When the Ir deposition reaction IrH(PF3)4 (g) + 9/2 N2O (g) → Ir (s) + 4 POF3 (g) + 9/2 N2 (g) + 1/2 H2O (g) is calculated with rev-vdW-DF2 (remark: this method missed its lab check, putting depositions too far uphill), the reaction energy from total electronic energies is -11.53 eV, the free energy of reaction, ΔGr, at 200 °C and a partial pressure of 1 bar for each gas is -14.08 eV, the free energy of reaction, ΔGr, at 300 °C and a partial pressure of 1 bar for each gas is -14.56 eV and the free energy of reaction, ΔGr, at 400 °C and a partial pressure of 1 bar for each gas is -15.04 eV.
We ran RPBE//rev-vdW-DF2 on the reaction MoH2Cp2(g) + 2 SiH4(g) → MoSi2(s) + 5 C2H2(g) + 5 H2(g) (remark: this method missed its lab check, putting depositions too far uphill) and found that its reaction energy from total electronic energies is 8.16 eV, its free energy of reaction, ΔGr, at 200 °C and a partial pressure of 1 bar for each gas is 2.74 eV, its free energy of reaction, ΔGr, at 300 °C and a partial pressure of 1 bar for each gas is 1.73 eV and its free energy of reaction, ΔGr, at 400 °C and a partial pressure of 1 bar for each gas is 0.70 eV.
We ran r2SCAN+rVV10//rev-vdW-DF2 on the reaction 5/2 [Al(N(CH3)2)3]2(g) + TiF4(g) → TiAl(s) + 4 AlF(g) + 15/2 HN(CH3)2(g) + 15/2 CH3NCH2(g) (remark: this method missed its lab check, putting depositions too far uphill) and found that its reaction energy from total electronic energies is 25.54 eV, its free energy of reaction, ΔGr, at 200 °C and a partial pressure of 1 bar for each gas is 11.99 eV, its free energy of reaction, ΔGr, at 300 °C and a partial pressure of 1 bar for each gas is 9.39 eV and its free energy of reaction, ΔGr, at 400 °C and a partial pressure of 1 bar for each gas is 6.81 eV.
When the reaction MoF5(g) + 5/2 chd(g) → Mo(s) + 5/2 C6H6(g) + 5 HF(g) (chd: 1,3-cyclohexadiene) is calculated with RPBE//rev-vdW-DF2 (remark: this method missed its lab check, putting depositions too far uphill), the reaction energy from total electronic energies is 0.01 eV, the free energy of reaction, ΔGr, at 200 °C and a partial pressure of 1 bar for each gas is -2.46 eV, the free energy of reaction, ΔGr, at 300 °C and a partial pressure of 1 bar for each gas is -2.94 eV and the free energy of reaction, ΔGr, at 400 °C and a partial pressure of 1 bar for each gas is -3.42 eV.
When the net deposition reaction TiI4 (g) + 4 SiH3N(CH3)2 (g) -> TiSi2 (s) + 4 CH3NCH2 (g) + 2 SiI2 (g) + 8 H2 (g) is calculated with r2SCAN+rVV10//rev-vdW-DF2 (remark: this method missed its lab check, putting depositions too far uphill), the reaction energy from total electronic energies is 9.64 eV, the free energy of reaction, ΔGr, at 200 °C and a partial pressure of 1 bar for each gas is 3.16 eV, the free energy of reaction, ΔGr, at 300 °C and a partial pressure of 1 bar for each gas is 2.03 eV and the free energy of reaction, ΔGr, at 400 °C and a partial pressure of 1 bar for each gas is 0.88 eV.
We ran rev-vdW-DF2 on the reaction Sc(MeCp)3(g) + 9/4 [AlH(CH3)2]2(g) → Al3Sc(s) + 3/2 Al(CH3)3(g) + 3 cyclo[C(CH2)CHCHCHCH](g) + 3/2 H2(g) + 9/2 CH4(g) (remark: this method missed its lab check, putting depositions too far uphill) and found that its reaction energy from total electronic energies is 3.84 eV, its free energy of reaction, ΔGr, at 200 °C and a partial pressure of 1 bar for each gas is -0.85 eV, its free energy of reaction, ΔGr, at 300 °C and a partial pressure of 1 bar for each gas is -1.76 eV and its free energy of reaction, ΔGr, at 400 °C and a partial pressure of 1 bar for each gas is -2.66 eV.
When the reaction 3 NiCp2(g) + 2 SiCl4(g) + 7 H2(g) → Ni3Si2(s) + 6 CpH(g) + 8 HCl(g) is calculated with rev-vdW-DF2 (remark: this method missed its lab check, putting depositions too far uphill), the reaction energy from total electronic energies is 0.59 eV, the free energy of reaction, ΔGr, at 200 °C and a partial pressure of 1 bar for each gas is -0.98 eV, the free energy of reaction, ΔGr, at 300 °C and a partial pressure of 1 bar for each gas is -1.40 eV and the free energy of reaction, ΔGr, at 400 °C and a partial pressure of 1 bar for each gas is -1.79 eV.
When the reaction Ir(EtCp)(cod)(g) + Al(CH3)3(g) → IrAl(s) + 18/7 cyclo[C(CCH2)CHCHCHCH](g) + 51/7 H2(g) (cod: 1,5-cyclooctadiene) is calculated with rev-vdW-DF2 (remark: this method missed its lab check, putting depositions too far uphill), the reaction energy from total electronic energies is 6.93 eV, the free energy of reaction, ΔGr, at 200 °C and a partial pressure of 1 bar for each gas is 0.42 eV, the free energy of reaction, ΔGr, at 300 °C and a partial pressure of 1 bar for each gas is -0.61 eV and the free energy of reaction, ΔGr, at 400 °C and a partial pressure of 1 bar for each gas is -1.67 eV.
When the reaction Rh(CH2CHCH2)(CO)2(g) + 3/2 N2H4(g) → Rh(s) + 3 HCN(g) + 2 CO(g) + 4 H2(g) is calculated with rev-vdW-DF2 (remark: this method missed its lab check, putting depositions too far uphill), the reaction energy from total electronic energies is 4.62 eV, the free energy of reaction, ΔGr, at 200 °C and a partial pressure of 1 bar for each gas is -0.67 eV, the free energy of reaction, ΔGr, at 300 °C and a partial pressure of 1 bar for each gas is -1.54 eV and the free energy of reaction, ΔGr, at 400 °C and a partial pressure of 1 bar for each gas is -2.41 eV.
We ran optB88-vdW//rev-vdW-DF2 on the reaction 4 Ir(acac)3(g) + 5 SiHCl3(g) + 23 H2(g) → Ir4Si5(s) + 12 CH3CHCH2(g) + 12 CH2CO(g) + 15 HCl(g) + 12 H2O(g) (acac: acetylacetonate) (remark: this method missed its lab check, putting depositions too far uphill) and found that its reaction energy from total electronic energies is 18.53 eV, its free energy of reaction, ΔGr, at 200 °C and a partial pressure of 1 bar for each gas is 0.93 eV, its free energy of reaction, ΔGr, at 300 °C and a partial pressure of 1 bar for each gas is -2.90 eV and its free energy of reaction, ΔGr, at 400 °C and a partial pressure of 1 bar for each gas is -6.62 eV.
When the reaction Ru(C2H5)Cp(CO)2(g) + 19/2 O2(g) → Ru(s) + 7 CO2(g) + 2 CO(g) + 5 H2O(g) is calculated with r2SCAN+rVV10//rev-vdW-DF2 (remark: this method missed its lab check, putting depositions too far uphill), the reaction energy from total electronic energies is -37.32 eV, the free energy of reaction, ΔGr, at 200 °C and a partial pressure of 1 bar for each gas is -39.35 eV, the free energy of reaction, ΔGr, at 300 °C and a partial pressure of 1 bar for each gas is -39.80 eV and the free energy of reaction, ΔGr, at 400 °C and a partial pressure of 1 bar for each gas is -40.25 eV.
We ran r2SCAN+rVV10//rev-vdW-DF2 on the reaction 3 Pt(MeCp)(CH3)3(g) + SiHCl3(g) → Pt3Si(s) + 3 cyclo[C(CH2)CHCHCHCH](g) + 2 C2H4(g) + 5 CH4(g) + 3 HCl(g) (remark: this method missed its lab check, putting depositions too far uphill) and found that its reaction energy from total electronic energies is -0.39 eV, its free energy of reaction, ΔGr, at 200 °C and a partial pressure of 1 bar for each gas is -6.58 eV, its free energy of reaction, ΔGr, at 300 °C and a partial pressure of 1 bar for each gas is -7.73 eV and its free energy of reaction, ΔGr, at 400 °C and a partial pressure of 1 bar for each gas is -8.87 eV.
We ran RPBE//rev-vdW-DF2 on the reaction 3 Al(CH3CH(CH2)CH3)3(g) + Cu(P(CH3)3)Cp(g) → CuAl2(s) + Al(CH3CH(CH2)CH3)2Cp(g) + 7 CH3C(CH2)CH3(g) + P(CH3)3(g) + 7/2 H2(g) (remark: this method missed its lab check, putting depositions too far uphill) and found that its reaction energy from total electronic energies is 2.30 eV, its free energy of reaction, ΔGr, at 200 °C and a partial pressure of 1 bar for each gas is -4.63 eV, its free energy of reaction, ΔGr, at 300 °C and a partial pressure of 1 bar for each gas is -5.85 eV and its free energy of reaction, ΔGr, at 400 °C and a partial pressure of 1 bar for each gas is -7.08 eV.
We ran rev-vdW-DF2 on the reaction 3/4 WSi2(s) + WOCl4(g) → 1/2 SiO2(s) + 7/4 W(s) + SiCl4(g) (remark: this method missed its lab check, putting depositions too far uphill) and found that its reaction energy from total electronic energies is -2.84 eV, its free energy of reaction, ΔGr, at 200 °C and a partial pressure of 1 bar for each gas is -2.66 eV, its free energy of reaction, ΔGr, at 300 °C and a partial pressure of 1 bar for each gas is -2.63 eV and its free energy of reaction, ΔGr, at 400 °C and a partial pressure of 1 bar for each gas is -2.59 eV.
When the reaction 2 Ni(iPr-dad)2(g) + SiCl4(g) + 2 H2(g) → Ni2Si(s) + 4 iPr-dad(g) + 4 HCl(g) (iPr-dad: 1,4-diisopropyl-1,4-diazabutadiene) is calculated with optB88-vdW//rev-vdW-DF2 (remark: this method missed its lab check, putting depositions too far uphill), the reaction energy from total electronic energies is 3.59 eV, the free energy of reaction, ΔGr, at 200 °C and a partial pressure of 1 bar for each gas is 0.48 eV, the free energy of reaction, ΔGr, at 300 °C and a partial pressure of 1 bar for each gas is -0.14 eV and the free energy of reaction, ΔGr, at 400 °C and a partial pressure of 1 bar for each gas is -0.75 eV.
When the reaction 3 Rh(acac)3(g) + 4 SiH4(g) → Rh3Si4(s) + 9 CH3CCH(g) + 9 CH2CO(g) + 7/2 H2(g) + 9 H2O(g) (acac: acetylacetonate) is calculated with RPBE//rev-vdW-DF2 (remark: this method missed its lab check, putting depositions too far uphill), the reaction energy from total electronic energies is 16.48 eV, the free energy of reaction, ΔGr, at 200 °C and a partial pressure of 1 bar for each gas is -3.85 eV, the free energy of reaction, ΔGr, at 300 °C and a partial pressure of 1 bar for each gas is -7.74 eV and the free energy of reaction, ΔGr, at 400 °C and a partial pressure of 1 bar for each gas is -11.60 eV.
When the reaction NiSi(s) + SiH4(g) → NiSi2(s) + 2 H2(g) is calculated with r2SCAN+rVV10//rev-vdW-DF2 (remark: not checked against measurements), the reaction energy from total electronic energies is -0.29 eV, the free energy of reaction, ΔGr, at 200 °C and a partial pressure of 1 bar for each gas is -0.81 eV, the free energy of reaction, ΔGr, at 300 °C and a partial pressure of 1 bar for each gas is -0.91 eV and the free energy of reaction, ΔGr, at 400 °C and a partial pressure of 1 bar for each gas is -1.01 eV.
When the reaction Rh(Me-amd)(CO)2(g) + 2 SiH2I2(g) → RhSi(s) + SiI4(g) + CH3CHNCH3(g) + HCN(g) + 2 CO(g) + 5/2 H2(g) (Me-amd: N,N'-dimethylacetamidinate) is calculated with rev-vdW-DF2 (remark: this method missed its lab check, putting depositions too far uphill), the reaction energy from total electronic energies is 1.22 eV, the free energy of reaction, ΔGr, at 200 °C and a partial pressure of 1 bar for each gas is -1.85 eV, the free energy of reaction, ΔGr, at 300 °C and a partial pressure of 1 bar for each gas is -2.40 eV and the free energy of reaction, ΔGr, at 400 °C and a partial pressure of 1 bar for each gas is -2.95 eV.
When the reaction 10 NiAl(s) + [Al(N(CH3)2)3]2(g) → 2 Ni5Al3(s) + 6 AlN(s) + 3 C(s) + 9 CH4(g) is calculated with RPBE//rev-vdW-DF2 (remark: this method missed its lab check, putting depositions too far uphill), the reaction energy from total electronic energies is -13.90 eV, the free energy of reaction, ΔGr, at 200 °C and a partial pressure of 1 bar for each gas is -19.09 eV, the free energy of reaction, ΔGr, at 300 °C and a partial pressure of 1 bar for each gas is -20.00 eV and the free energy of reaction, ΔGr, at 400 °C and a partial pressure of 1 bar for each gas is -20.90 eV.
We ran rev-vdW-DF2 on the reaction Co(CO)3(NO)(g) + 4 SiH2I2(g) → CoSi2(s) + 2 SiI4(g) + 3 CO(g) + 4 H2(g) + NO(g) (remark: this method missed its lab check, putting depositions too far uphill) and found that its reaction energy from total electronic energies is 2.08 eV, its free energy of reaction, ΔGr, at 200 °C and a partial pressure of 1 bar for each gas is -0.81 eV, its free energy of reaction, ΔGr, at 300 °C and a partial pressure of 1 bar for each gas is -1.34 eV and its free energy of reaction, ΔGr, at 400 °C and a partial pressure of 1 bar for each gas is -1.88 eV.
We ran RPBE//rev-vdW-DF2 on the reaction NiCp(NO)(g) + 2/3 Si3H8(g) → NiSi2(s) + 2 C2H2(g) + CO(g) + 5/3 H2(g) + NH3(g) (remark: this method missed its lab check, putting depositions too far uphill) and found that its reaction energy from total electronic energies is 1.10 eV, its free energy of reaction, ΔGr, at 200 °C and a partial pressure of 1 bar for each gas is -1.64 eV, its free energy of reaction, ΔGr, at 300 °C and a partial pressure of 1 bar for each gas is -2.18 eV and its free energy of reaction, ΔGr, at 400 °C and a partial pressure of 1 bar for each gas is -2.72 eV.
When the reaction Pt(CH3)3Cp(g) + SiH4(g) → PtSi(s) + CpH(g) + 3/2 C2H4(g) + 3 H2(g) is calculated with r2SCAN+rVV10//rev-vdW-DF2 (remark: this method missed its lab check, putting depositions too far uphill), the reaction energy from total electronic energies is -1.13 eV, the free energy of reaction, ΔGr, at 200 °C and a partial pressure of 1 bar for each gas is -3.45 eV, the free energy of reaction, ΔGr, at 300 °C and a partial pressure of 1 bar for each gas is -3.87 eV and the free energy of reaction, ΔGr, at 400 °C and a partial pressure of 1 bar for each gas is -4.28 eV.
We ran optB88-vdW//rev-vdW-DF2 on the reaction Rh(hfac)(CO)2(g) → Rh(s) + 15/4 C(s) + 5/4 CF4(g) + 2 CO2(g) + HF(g) (hfac: hexafluoroacetylacetonate) (remark: this method missed its lab check, putting depositions too far uphill) and found that its reaction energy from total electronic energies is -3.15 eV, its free energy of reaction, ΔGr, at 200 °C and a partial pressure of 1 bar for each gas is -5.20 eV, its free energy of reaction, ΔGr, at 300 °C and a partial pressure of 1 bar for each gas is -5.60 eV and its free energy of reaction, ΔGr, at 400 °C and a partial pressure of 1 bar for each gas is -5.99 eV.
We ran rev-vdW-DF2 on the reaction Rh(C2H4)2Cp(g) + 2 AlH(CH3)2(g) → RhAl(s) + AlCp(g) + 1/3 CH2CHCCH(g) + 2 C2H4(g) + H2(g) + 8/3 CH4(g) (remark: this method missed its lab check, putting depositions too far uphill) and found that its reaction energy from total electronic energies is -2.38 eV, its free energy of reaction, ΔGr, at 200 °C and a partial pressure of 1 bar for each gas is -4.53 eV, its free energy of reaction, ΔGr, at 300 °C and a partial pressure of 1 bar for each gas is -4.96 eV and its free energy of reaction, ΔGr, at 400 °C and a partial pressure of 1 bar for each gas is -5.37 eV.